Computed values

Calculations on 3R-TaSe<sub>2</sub> with r2SCAN+D3(BJ) yield a density of electronic states g(E) within roughly 0.2 eV on either side of the Fermi level of 0.764 states/eV per atom and an avg. Fermi velocity v<sub>F</sub> of 2.741 10⁵ m/s.
With r2SCAN, we obtain for tetragonal Ag2CdVTe4 (I-42m) (-1.5% axial strain in the [001] direction) a density of electronic states g(E) within roughly 0.2 eV on either side of the Fermi level of 0.396 states/eV per atom, a near-E<sub>F</sub> spin polarization of 82.94 %, a maximum spin magnetic moment on a single atom of 1.615 Bohr magnetons, an energy difference ΔE with respect to the unstrained lattice of 0.355 meV/atom and a σ (uniaxial, tension positive) of -0.235 GPa.
With BEEF-vdW, we obtain for Co<sub>2</sub>YGe<sub>2</sub> (I4/mmm, tetragonal) a density of electronic states g(E) within roughly 0.2 eV on either side of the Fermi level of 0.698 states/eV per atom.
Calculations on Au2AgZn (P4/mmm) (at 4 GPa) with r2SCAN+SOC yield a density of electronic states g(E) within roughly 0.2 eV on either side of the Fermi level of 0.258 states/eV per atom and an avg. Fermi velocity v<sub>F</sub> of 11.79 10⁵ m/s.